Simulation summary

When a full inhibitor layer of benzoic acid (bound by PhCOOH → C7H5O2* + ½ H2) on clean ruthenium (0001) surface (surface cell area 1.57 nm², 1.9 molecules nm⁻²) is calculated with rev-vdW-DF2//r²SCAN+rVV10 (remark: r2SCAN+rVV10 missed its lab check on layers' densities and losses), the average ΔE of reaction per molecule is -3.10 eV and the reaction energy for refilling the vacancy left by the most weakly bound molecule is -3.12 eV.
We ran r2SCAN on O_i defect in amorphous In-Ga-Zn oxide, cation ratio In:Ga:Zn = 3:2:1 (charge 0, as a peroxide ion, with O bonded to In at 2.35 Å, In at 2.38 Å, In at 2.44 Å, and O bonded to In at 2.13 Å, In at 2.17 Å, In at 2.43 Å) (remark: a learned potential made the glass) and found that its O–O bond distance is 1.492 Å, its wavenumber of the highest harmonic normal mode of the defect in a frozen host is 823 1/cm and its mean Bader charge on those oxygen atoms is -0.72 e.
When Lu3SnC (Pm-3m) (r2SCAN structure) is calculated with r²SCAN + Boltzmann transport with a constant mean free path (remark: this method missed its lab check), the 295 K ordinary Hall coeff. (low field, − for electrons, + for holes) is -6.42 ×10⁻¹⁰ m³/C.
We ran optB88-vdW//r²SCAN+rVV10 on benzenethiol adsorbed on amorphous SiO2 with 4.1 OH per nm² (1.45 nm² cell) (remark: not checked against measurements; one patch of a glass that a learned potential made; the slab has a lower form) and found that its adsorption energy for molecular (undissociated) adsorption, negative if favourable is -1.17 eV.
We ran r2SCAN on an O atom (bonded to 1 Ga and 2 Zn; 3.88 Å from the defect) at interstitial H (charge -1; as a hydroxyl; nearest metals Zn at 2.6 Å, Zn at 2.6 Å, Zn at 2.6 Å, Zn at 2.7 Å and Zn at 2.7 Å) in amorphous Ga-Zn oxide (Ga:Zn = 2:1) (remark: not checked against measurements; a learned potential made the glass; metals trap two of the electrons, and in HSE06 such forms are almost never as stable as charge +1; includes a lasting rearrangement of the glass; without the cell's charged background, about 0.2 eV higher per unit of positive charge; with the core hole its sign may differ) and found that its initial-state chemical shift of the O 1s binding energy from its mean in the defect-free film is -0.46 eV and its O 1s binding energy shift in the initial-state approximation, relative to the same atom without the defect is -0.25 eV.
We ran scalar-relativistic r²SCAN on a single gas-phase pair of neutral Cu and Zr atoms (most stable electronic state found) and found that its energy separation of the two lowest-lying electronic configurations found at an internuclear distance of 1.3 Å is 0.31 eV, its energy separation of the two lowest-lying electronic configurations found at an internuclear distance of 1.4 Å is 0.20 eV, its energy separation of the two lowest-lying electronic configurations found at an internuclear distance of 1.5 Å is 0.24 eV, its energy separation of the two lowest-lying electronic configurations found at an internuclear distance of 1.6 Å is 0.24 eV, its energy separation of the two lowest-lying electronic configurations found at an internuclear distance of 1.8 Å is 0.03 eV and its energy separation of the two lowest-lying electronic configurations found at an internuclear distance of 2 Å is 0.02 eV.
When bcc Mo asymmetric Σ75 (3 -4 0)/(2 -11 10) GB, 52.2° misorientation, with interstitial C (stability rank 26 (of 140 sites, from the most stable down) by ML interatomic potential, 0.67 solute atoms per nm² of area) is calculated with r2SCAN (remark: not checked against measurements), the segregation energy, E_seg = E(segregated) − E(most stable site in bulk Mo) is -1.56 eV.
When tetragonal (P42/nmc) HfO₂ with uncompensated O vacancies on 1.56% of the O sites (lattice-matched to the (001) plane of the polar phase at 0% biaxial strain, in its own lowest-energy orientation, Hf₃₂O₆₃ supercell) is calculated with r²SCAN+rVV10, the Hf effective coordination number is 6.3, the mean bond length of hafnium atoms is 2.132 Å, the O effective coordination number is 3.2 and the mean bond length of oxygen atoms is 2.132 Å.
We ran r²SCAN ΔSCF on r²SCAN+rVV10 geometries on an N atom (in C6H19N2Si, which has no bond to the surface; bonded to H, 2 C and Si; donating an H bond to O) of reacted SiMe2(NMe2)2 (turned into C6H19N2Si (with H from the slab, with no bond to the surface)) on hydroxylated anatase TiO2(001), with 4.7 terminal OH per nm² (coverage 0.78 per nm²) (remark: its lab check passed, but had no case like this; the real surface's full reconstruction is left out; other products may be lower) and found that its nitrogen 1s ionisation energy referred to the adsorbate-free surface's vacuum level after calibration against a single measured line is 406.32 eV.
When interstitial H near the interface of pseudomorphic Si on Si0.75Ge0.25(001) (depth 8.2 Å in Si₀.₇₅Ge₀.₂₅ (interface 1), 2-fold Si coordination for q = +1, 1-fold for q = -1) is calculated with HSE06 (remark: one site in one model; this method missed its lab check), the isotropic HFCC (29Si) of the atom with the largest spin population, charge state 0 is -119.4 MHz.
When the bcc Mo(110) / 6 atomic planes of O-terminated monoclinic MoO2(010) / bcc Mo(110) junction (listed from the bottom up, matched at 12:3:12 surface cells, strained by up to 2.8%, each crystal's close-packed rows turned from the last one's by 12° then 12°) is calculated with r²SCAN + Landauer transport (remark: this method missed its lab check on sharp joins of pure metals; an idealized interface; a layer is distorted or partly rebuilt; a lower structure may exist), the specific resistance is 3.27 fΩ m², the mean electron reflection probability is 79.3 % and the Landauer conductance per unit cross-sectional area is 0.2425 ×10¹⁵ S/m².
We ran r²SCAN+rVV10 on partially Br-substituted Si(111):H (one H per top Si atom, 5.2 H nm⁻² exchanged for Br) (A = 1.15 nm² per surface cell) and found that its number of cleaved back bonds in the supercell is 0.0.
We ran r²SCAN+rVV10 on the reaction B-O + HCl → B-Cl + H-O of one molecule with one B-O bond in Si₂₈B₆P₄O₇₅ model of BPSG with three B and two P for every 14 Si (3 typical bonds, averaged) (remark: this method missed its lab check on reaction energies; the glass is a bond-switching model; at some sites the attacked bond doesn't fully break) and found that its E(product) − E(empty glass) − E(free molecule) is 0.44 eV.
We ran B2GP-PLYP-D3(BJ)//ωB97X-D3(BJ) on gaseous ZrH (name: zirconium monohydride) (remark: not checked against measurements; a ground state's spin is unsure; spin-contaminated) and found that its vertical EA is 0.67 eV and its adiabatic electron affinity is 0.69 eV.
When the gas-phase reaction AlCl3 + H2O → AlCl2(OH) + HCl is calculated with CCSD(T)//PBE0-D3(BJ) (remark: not checked against measurements), the reaction enthalpy at 298 K is 14.1 kJ mol⁻¹.
When the reactant complex of the gas-phase reaction Ru(cymene) + Si(NH2)4 → RuH(NHSi(NH2)3)(cymene) (triplet; second reactant: a molecular model of an amino group; surface modeled: silicon nitride; cymene: p-cymene) is calculated with ωB97X-D3(BJ), the H–N separation for the bond that undergoes scission in the reaction is 1.01 Å, the Mayer bond order (MBO) of the H–N bond cleaved during the reaction is 0.93, the distance between the Ru and H atoms that become bonded in the reaction is 2.70 Å, the Mayer bond order for the ruthenium–hydrogen bond established in the course of the reaction is 0.00, the distance between the Ru and N atoms that become bonded in the reaction is 2.24 Å and the Mayer bond order for the ruthenium–nitrogen bond established in the course of the reaction is 0.36.
When the reaction Si-CH3 + CH3OH → Si-OCH3 + CH4 of one molecule with one Si-CH3 bond in hydrogenated amorphous silicon carbonitride (SiCN:H) with 39% H (modelled as Si36N22C28H54) (at one 1.86 Å bond picked for a low product, with the attacked Si bonded to 1 H, 2 N and 1 C, and the leaving C to 3 H and 1 Si at angles of 105°, 107° and 120° to the bond) is calculated with rev-vdW-DF2 on r²SCAN+rVV10 geometries (remark: the same calculation in r2SCAN+rVV10 missed its lab check on reaction energies; the glass is a bond-switching model), the reaction energy (relative to the gas-phase molecule and pristine glass, by-product in the gas phase, negative if exothermic) is -1.46 eV.
When C₂H₄ adsorbed on the Pt(111) surface is calculated with detailed balance with unit sticking on rev-vdW-DF2 (remark: this method missed its lab check on binding energies), the log10 k_des (s⁻¹) at 200 °C is 1.7, the log10 k_des (s⁻¹) at 300 °C is 4.3 and the log10 k_des (s⁻¹) at 400 °C is 6.1.
When Hf on Ru's site at the antiphase boundary on (112) in RuAl (Pm-3m) (with a shift of 1/2[11-1], after sliding sideways from the ideal structure) is calculated with r2SCAN (remark: not checked against measurements), the ΔE_seg (site adjacent to the fault plane, nearest position, negative = segregation favored) is -0.849 eV.
When the reaction cyclo[CH2CH2CH2CH2CHCH]* → cyclo[CH2CH2CH2CHCHCH]* + H* on N/Ti-terminated TiN(100) is calculated with rev-vdW-DF2, the breaking C-H bond distance at the TS is 1.50 Å, the modulus of the imaginary harmonic frequency of the transition structure on a rigid slab is 1029 1/cm, the net Bader charge of the adsorbate at the transition state is -0.17 e and the ZPE correction to the forward barrier is -0.16 eV.
When the etch step F(g) → F (on the site's own Si), with the surface's Si-Si parted (the first reaction of F• near the Si-Ge back bond of (*Ge)(*Si)SiF2; once the site has reacted with 1 F2) on Si₀.₅Ge₀.₅(100)-(2×1) surface, each dimer atom capped by one F (starting site geometry: one Si bound to F (1.59 Å), F (1.59 Å), Si (2.34 Å) and Ge (2.38 Å), cell area: 1.22 nm²) is calculated with HSE06-D3(BJ)//r²SCAN+rVV10 with a ωB97M-V cluster correction (remark: not checked against measurements; one random arrangement of the alloy), the ΔE from the separated reactants to the product is -3.93 eV.
We ran RPBE on Cu(100) surface alloy with 25 at.% Ni in the outermost layer (remark: the added element's arrangement is assumed) and found that its WF is 4.43 eV.
We ran r²SCAN+rVV10 on HfO₂ in the tetragonal P42/nmc structure with Nd replacing 12.5% of the cations, charge-balanced by vacancies on 3.12% of the O sites (zero stress, one Hf₂₈Nd₄O₆₂ special quasirandom structure (SQS)) (remark: the tetragonal cell is distorted, and is tetragonal only on average) and found that its Nd effective coordination number is 7.6, its mean bond length of neodymium atoms is 2.397 Å, its Hf effective coordination number is 6.7, its mean bond length of hafnium atoms is 2.141 Å, its O effective coordination number is 3.4 and its mean bond length of oxygen atoms is 2.159 Å.
When interstitial Si in ordered In₀.₇₅Al₀.₂₅As (P-43m) (alloy with ordered site occupancies) is calculated with r²SCAN+rVV10, the QTAIM charge of the Si atom with the defect in the +2 charge state is 0.48 e and the QTAIM charge of the Si atom with the defect in the 0 charge state is 0.33 e.